PBEsol run on Sr3CaS3O in Amm2 finished: directional harmonic mean hole mass ⟨1/m_h*⟩⁻¹ = 0.714 mₑ, Hill-averaged shear modulus G_H = 28.56 GPa, Hill Young's modulus E_H = 68.92 GPa, largest normal-mode wavenumber at the simulation cell's Brillouin-zone center = 312.0 cm^-1, Sr3CaO4–Sr3CaS4 mixing energy (Cmmm endmembers as reference) = 109.2 meV/atom, Poisson's ratio ν_H in the Hill approximation = 0.206
PBEsol run on BaTa2O6 in C2/m finished: directional harmonic mean hole mass ⟨1/m_h*⟩⁻¹ = 1.256 mₑ, Hill-averaged shear modulus G_H = 44.34 GPa, Hill Young's modulus E_H = 114.8 GPa, Poisson's ratio ν_H in the Hill approximation = 0.294, v_L (polycrystal) = 4.631 km/s, polycrystalline transverse sound velocity = 2.502 km/s
r2SCAN+D3(BJ)-ATM run on Be3CdSe2Te2 in Fmm2 finished: directional harmonic mean hole mass ⟨1/m_h*⟩⁻¹ = 0.307 mₑ, largest normal-mode wavenumber at the simulation cell's Brillouin-zone center = 514.0 cm^-1, Be2SeTe–Cd2SeTe mixing energy (P-4m2 endmembers as reference) = 44.33 meV/atom
r2SCAN run on K2RuO2Cl4 in I4/mmm (remark: doubtful) finished: directional harmonic mean hole mass ⟨1/m_h*⟩⁻¹ = 2.772 mₑ
r2SCAN run on GaSnIO6 in P312 finished: directional harmonic mean hole mass ⟨1/m_h*⟩⁻¹ = 0.530 mₑ
SCAN run on MgSnS2 in P3m1 finished: directional harmonic mean hole mass ⟨1/m_h*⟩⁻¹ = 0.761 mₑ
mBJ run on Sn2PbSiO8 in C2/m finished: directional harmonic mean hole mass ⟨1/m_h*⟩⁻¹ = 1.956 mₑ
r2SCAN run on NaKTe in F-43m (remark: doubtful) finished: directional harmonic mean hole mass ⟨1/m_h*⟩⁻¹ = 3.224 mₑ
TASK run on ordered Zn2Al0.5Ga1.5O5 in Fmm2 finished: directional harmonic mean hole mass ⟨1/m_h*⟩⁻¹ = 2.692 mₑ
PBEsol run on RbGaBr2Cl in P-1 (remark: doubtful) finished: directional harmonic mean hole mass ⟨1/m_h*⟩⁻¹ = 1.807 mₑ
PBEsol run on ZnHfN2 in R-3m finished: directional harmonic mean hole mass ⟨1/m_h*⟩⁻¹ = 0.486 mₑ, elastic constant C11 = 296.0 GPa, elastic constant C12 = 80.59 GPa, elastic constant C13 = 98.77 GPa, elastic constant C33 = 495.7 GPa
r2SCAN-L run on Ba2ZrPtO6 in Fm-3m (remark: doubtful) finished: directional harmonic mean hole mass ⟨1/m_h*⟩⁻¹ = 2.033 mₑ
LDA run on NaLiSe in P4_2/mmc finished: directional harmonic mean hole mass ⟨1/m_h*⟩⁻¹ = 0.661 mₑ
r2SCAN run on NaCu2Ag3Cl6 in C2 finished: directional harmonic mean hole mass ⟨1/m_h*⟩⁻¹ = 2.073 mₑ, largest normal-mode wavenumber at the simulation cell's Brillouin-zone center = 239.3 cm^-1
r2SCAN run on SrPdO3 in P6_3mc finished: directional harmonic mean hole mass ⟨1/m_h*⟩⁻¹ = 2.409 mₑ
PBEsol run on SrSnTe2 in Cm finished: directional harmonic mean hole mass ⟨1/m_h*⟩⁻¹ = 0.132 mₑ
r2SCAN+D3(BJ) run on KHI2 in P6_3/mmc finished: directional harmonic mean hole mass ⟨1/m_h*⟩⁻¹ = 0.958 mₑ, largest normal-mode wavenumber at the simulation cell's Brillouin-zone center = 1319 cm^-1
OFR2 run on CaSbAsO6 in P312 (remark: doubtful) finished: directional harmonic mean hole mass ⟨1/m_h*⟩⁻¹ = 3.503 mₑ
TM run on LuIrF6 in R-3 (remark: doubtful) finished: directional harmonic mean hole mass ⟨1/m_h*⟩⁻¹ = 4.439 mₑ
HSE03 run on Sn2Pb3Se6 in C2 (remark: doubtful) finished: directional harmonic mean hole mass ⟨1/m_h*⟩⁻¹ = 0.416 mₑ
r2SCAN+SOC run on NaInSTe in Cc (remark: doubtful) finished: directional harmonic mean hole mass ⟨1/m_h*⟩⁻¹ = 0.609 mₑ
LDA run on Mg2Nb2O7 in C2/m finished: directional harmonic mean hole mass ⟨1/m_h*⟩⁻¹ = 1.468 mₑ
r2SCAN run on K6H4IBr in C2/m (remark: doubtful) finished: directional harmonic mean hole mass ⟨1/m_h*⟩⁻¹ = 5.332 mₑ
HLE17 run on SrYF5 in P-1 (remark: doubtful) finished: directional harmonic mean hole mass ⟨1/m_h*⟩⁻¹ = 8.547 mₑ
r2SCAN run on ordered Mg0.4Zn0.6O in Cm (remark: doubtful) finished: directional harmonic mean hole mass ⟨1/m_h*⟩⁻¹ = 0.855 mₑ
r2SCAN run on ordered Cd0.75Zn0.25Se0.25Te0.75 in Cm finished: directional harmonic mean hole mass ⟨1/m_h*⟩⁻¹ = 0.228 mₑ, Hill-averaged shear modulus G_H = 16.43 GPa, Hill Young's modulus E_H = 43.88 GPa, Poisson's ratio ν_H in the Hill approximation = 0.335, v_L (polycrystal) = 3.430 km/s
PBEsol run on Sc4In2GaN7 in R3m finished: directional harmonic mean hole mass ⟨1/m_h*⟩⁻¹ = 0.452 mₑ, Hill-averaged shear modulus G_H = 120.3 GPa, Hill Young's modulus E_H = 301.6 GPa, elastic constant C11 = 391.2 GPa, elastic constant C12 = 126.2 GPa
PBEsol run on ordered Sn0.25Ge0.5Si0.25O2 in Immm finished: directional harmonic mean hole mass ⟨1/m_h*⟩⁻¹ = 1.318 mₑ, Hill-averaged shear modulus G_H = 116.9 GPa, Hill Young's modulus E_H = 298.5 GPa, Poisson's ratio ν_H in the Hill approximation = 0.276, v_L (polycrystal) = 7.963 km/s
PBEsol run on ordered Ge0.5Sn0.5S2 in I-4 finished: directional harmonic mean hole mass ⟨1/m_h*⟩⁻¹ = 0.566 mₑ, Hill-averaged shear modulus G_H = 10.16 GPa, Hill Young's modulus E_H = 25.40 GPa, elastic constant C11 = 31.29 GPa, elastic constant C12 = 0.27 GPa
HISS+SOC run on CsKAg2O4 in C2 (remark: doubtful) finished: directional harmonic mean hole mass ⟨1/m_h*⟩⁻¹ = 2.442 mₑ
mTASK run on TiSn2S5Se in P3m1 finished: directional harmonic mean hole mass ⟨1/m_h*⟩⁻¹ = 0.270 mₑ
HSE06 run on MgCdCuInSe4 in Cm (remark: doubtful) finished: directional harmonic mean hole mass ⟨1/m_h*⟩⁻¹ = 0.448 mₑ